Calculated properties

- the reaction SiF2CH3* → SiFCH3* + F* on Si-terminated HfSi(210) (axes b < c < a): harmonic transition-state theory on RPBE//rev-vdW-DF2 log10 of the forward rate constant in s⁻¹ at 200 °C 11.0, log10 of the forward rate constant in s⁻¹ at 300 °C 11.4, log10 of the forward rate constant in s⁻¹ at 400 °C 11.6, log₁₀(k_−1/s⁻¹), reverse step, per site with θ = 1 for each reacting adsorbate, T = 300 °C 8.5
- reaction Si2H6* → 2 SiH3* on Co/Si-terminated CoSi(100) precovered with 2.6 acac per nm², 1.56 nm² cell, acac: acetylacetonate: harmonic transition-state theory on optB88-vdW//rev-vdW-DF2 (remark: the same calculation in rev-vdW-DF2 missed its lab check on clean surfaces' barriers; the surface itself rearranges; the layer rearranges into a higher form than its reference, and a lower one may exist; it may split as it lands; the barrier may be too high, as the path starts above the reactants' lowest state) log10 of the forward rate constant in s⁻¹ at 200 °C 0.1, log10 of the forward rate constant in s⁻¹ at 300 °C 2.3, log10 of the forward rate constant in s⁻¹ at 400 °C 3.9